Simulation summary

With HSE, we obtain for the (100) surface of HfCuSiAs in P4/nmm, tetragonal (7.2 Å thick film) a mean density of states in a window of roughly ±0.2 eV centred on EF of 0.324 states/eV per atom.
Calculations on YGaO3 in R-3c with WC yield an electron effective mass of 0.51 m0.
Calculations on a thin film exposing the (101) face of SrRuGa (thickness: approx. 8 Å, indexing: ordered cell, substitution: Ge for outermost Ga) with HSE (remark: doubtful: this k-mesh is coarse for a metal) yield a workfunction of 3.52 eV.
Calculations on a thin film exposing the (110) face of RbScO₂ (thickness: approx. 10 Å, indexing: ordered cell, substitution: Na for outermost Rb) with HSE yield an ionization potential of 5.72 eV.
With MACE-MPA-0 (machine-learned potential), we obtain for Pt₄Cu₅Al in P1̄, triclinic a lowest Γ-point phonon frequency excluding acoustic modes (imaginary reported as negative) of 67.42 1/cm.
With HSE, we obtain for the (010) surface of CuIn3 in P21/m (15.8 Å film) a theoretical band gap of 0.00 eV.
With HSE, we obtain for RuSn2 in I4/mcm a mean density of states in a window of roughly ±0.4 eV centred on EF of 0.460 states/eV per atom, a VRH shear modulus G of 74.78 GPa, an E_VRH of 190.7 GPa, a C11 of 243.4 GPa, a C12 of 102.0 GPa and a C13 of 86.21 GPa.
With r²SCAN+rVV10, we obtain for the (100) surface of BaCoTe₂O₈ in C2/m, monoclinic (8.5 Å thick film) a largest single-site spin moment (m_max) of 1.920 μ_B.
With r²SCAN, we obtain for a Si atom occupying a Ge lattice site (SiGe) in Ba₅SnGe₂ in Fmmm, orthorhombic (on 1 of 8 sublattice sites) an a of 12.35 Å, a unit-cell edge length b of 12.34 Å, a unit cell dimension c of 16.88 Å, an average distance from the dopant site to its nearest neighbor of 2.559 Å and a ΔV_atom/V_atom of -0.008 %.
Calculations on Cu₁₀In₅B₅As₂S₁₈ in P1, triclinic (near pair) with r²SCAN+rVV10 yield a pair interaction energy E_int (negative values indicate attraction) of -0.086 eV.
Calculations on a neutral Rh interstitial in HfRh3Ge2 in P63/mmc (36-atom cell) with HSE yield a mean density of states in a window of roughly ±0.4 eV centred on EF of 0.261 states/eV per atom.
Calculations on neutral interstitial La (Laᵢ) in La₃TlC in Pm3̄m, cubic (35-atom supercell, referenced to the pure elements) with GGA-PBEsol yield an energy of formation of 1.44 eV.
With SG4, we obtain for a Zr atom occupying a Hf lattice site (ZrHf) (site 1 of 3) in Hf₅RuZn₄ in P4/mmm, tetragonal (on 1 of 20 sublattice sites) a substitutional energy of -0.16 eV.
Calculations on Ti substituting for In in chalcopyrite AgInS2 in I-42d (1 in 10) with PET-OMat-S (machine-learned potential) yield a substitutional energy of -1.42 eV.
With LDA, we obtain for a thin film exposing the (100) face of Fe₂Pt₂Ni₅ (≈12-Å-thick layer, indices in the ordered crystal's lattice basis) a workfunction of 5.23 eV.
Calculations on Li₂ZnGeSe₄ in Pc, monoclinic with HSE yield a theoretical max. energy gap near EF of 2.892 eV and a theoretical energy gap between occupied and unoccupied states of 2.892 eV. In the lab, it shows a band gap of 2.5 eV (monoclinic, approximate value).
Calculations on a neutral Ge vacancy in Hf5Ge3N in P63/mcm (36-atom cell) with HSE12 yield a mean density of states in a window of roughly ±0.4 eV centred on EF of 0.322 states/eV per atom.
Calculations on NpAs2 in P4/nmm with OFR2 yield a total magnetic moment per atom of 0.96 μ_B/atom.
Calculations on the (101) surface of Hf₄NiSn in P4/mcc, tetragonal (8.4 Å thick film) with vdW-DF3-opt2 yield a workfunction of 3.98 eV.
Calculations on neutral Sr on the Sb site (SrSb) in BaSrAgSb in F4̄3m, cubic (32-atom supercell, referenced to the pure elements) with r²SCAN yield an energy of formation of 4.00 eV.
Calculations on BaSbAsP in C2, monoclinic with r²SCAN yield an average distance between As and its 2 nearest neighbours of 2.501 Å and an average distance between P and its 2 nearest neighbours of 2.440 Å.
Calculations on Mg4SiGeO8 in P3m1 with r²SCAN yield a transverse wave speed cT in a polycrystalline solid of 4.399 km/s and a ΘD (elastic) of 660.4 K.
With LDA, we obtain for the (100) surface of KLiZnTe2 in C2/m (18.0 Å film) an ionization potential of 4.16 eV.
With r²SCAN, we obtain for neutral Sb on the P site (SbP) (site 1 of 4) in Ga₆P₄AsSb in Pm, monoclinic (24-atom supercell, referenced to the pure elements) an energy of formation of 0.97 eV.